Task: estimate the HSE06 hybrid DFT result for AlPO$_{4}$ (I$\bar{4}$).
Answer: calculated min. direct gap 7.64 eV

Task: estimate the HSE06 hybrid DFT result for CdNa$_{2}$GeS$_{4}$ (I$\bar{4}$).
Answer: calculated min. direct gap 3.47 eV, calculated band gap with SOC 3.44 eV, density ρ 2.95 g cm⁻³ and energy relative to competing phases 7 meV atom⁻¹

Task: estimate the HSE06 hybrid DFT result for BeZn$_{4}$S$_{5}$ (I$\bar{4}$m2).
Answer: calculated min. direct gap 3.76 eV

Q: What does HSE06 hybrid DFT give for InAsS$_{3}$ (Cmc2$_{1}$)?
A: The calculated min. direct gap is 2.06 eV and the calculated band gap with SOC is 1.48 eV.

Q: What does HSE06 hybrid DFT give for orthorhombic perovskite CrCaO$_{3}$?
A: The calculated min. direct gap is 2.16 eV.

Q: What does HSE06 hybrid DFT give for HfAgRbTe$_{3}$ (P2$_{1}$/m)?
A: The calculated min. direct gap is 0.80 eV.

Task: estimate the r2SCANh result for AuAgTeS$_{3}$ (P2$_{1}$/c).
Answer: calculated min. direct gap 1.73 eV, calculated band gap with SOC 1.68 eV, density ρ 5.57 g cm⁻³ and energy relative to competing phases 52 meV atom⁻¹

Q: What does HSEsol give for MgCdGe2As4 (I-4)?
A: The calculated min. direct gap is 1.12 eV, the density ρ is 4.97 g cm⁻³ and the energy relative to competing phases is 5 meV atom⁻¹.

Q: What does HSE06 hybrid DFT give for NiCsAsO$_{4}$ (R$\bar{3}$)?
A: The calculated min. direct gap is 4.78 eV, the density ρ is 4.70 g cm⁻³ and the energy relative to competing phases is -33 meV atom⁻¹.

Task: estimate the r2SCAN meta-GGA result for HfRb$_{2}$F$_{6}$ (P$\bar{3}$m1).
Answer: calculated min. direct gap 8.20 eV

Measurements on CaSiO3 (P-1) find a density of 2.92 g/cm³ (β (wollastonite)).
Task: estimate the HSE06 hybrid DFT result for CaSiO$_{3}$-walstromite.
Answer: calculated min. direct gap 6.56 eV, density ρ 3.04 g cm⁻³ and energy relative to competing phases 22 meV atom⁻¹

Task: estimate the HSE06 hybrid DFT result for Rb$_{2}$TeO$_{3}$ (C2/m).
Answer: calculated min. direct gap 4.97 eV, calculated band gap with SOC 4.83 eV, density ρ 3.98 g cm⁻³ and energy relative to competing phases 10 meV atom⁻¹

In experiments on Sm2S3 (Pnma), the band gap is 1.71 eV (orthorhombic).
Q: What does HSE06 hybrid DFT give for α-Sm$_{2}$S$_{3}$ (remark: 4f levels left out)?
A: The calculated min. direct gap is 1.31 eV and the calculated band gap with SOC is 1.29 eV.

Task: estimate the HSE06 hybrid DFT result for Gd$_{2}$VO$_{8}$As (I$\bar{4}$m2).
Answer: calculated min. direct gap 5.05 eV

Experiment gives InAs (F-43m) a band gap of 0.36 eV (sphalerite, at Γ) and a band gap of 0.36 eV (zinc blende).
Q: What does HSE06 hybrid DFT give for zinc-blende InAs?
A: The calculated min. direct gap is 0.43 eV and the calculated band gap with SOC is 0.30 eV.

Task: estimate the HSE06 hybrid DFT result for InAsF$_{6}$ (R$\bar{3}$).
Answer: calculated min. direct gap 4.89 eV

Task: estimate the r2SCAN+rVV10 result for AlHg$_{2}$CuSe$_{4}$ (I$\bar{4}$2m).
Answer: calculated min. direct gap 0.19 eV

Task: estimate the HSE06 hybrid DFT result for CuGeAsTe (I2$_{1}$2$_{1}$2$_{1}$).
Answer: calculated min. direct gap 0.49 eV

Task: estimate the HSE06 hybrid DFT result for CuGd$_{2}$CsS$_{4}$ (Cmcm).
Answer: calculated min. direct gap 2.00 eV

Q: What does HSE06 hybrid DFT give for GaMnCuS$_{3}$ (C222$_{1}$)?
A: The calculated min. direct gap is 2.63 eV.

Task: estimate the HSE06 hybrid DFT result for Mn$_{3}$Si$_{2}$Se$_{6}$ (P$\bar{3}$1c).
Answer: calculated min. direct gap 2.32 eV and calculated band gap with SOC 2.03 eV

Q: What does HSE06 hybrid DFT give for Si2Se (Cmcm)?
A: The calculated min. direct gap is 0.57 eV and the calculated band gap with SOC is 0.56 eV.

Task: estimate the HSE06 hybrid DFT result for MgB$_{2}$O$_{4}$ (P2$_{1}$/c).
Answer: calculated min. direct gap 8.15 eV

Q: What does HSE06 hybrid DFT give for ErRb$_{2}$Cl$_{5}$ (Pnma) (remark: 4f levels left out)?
A: The calculated min. direct gap is 6.25 eV and the calculated band gap with SOC is 6.22 eV.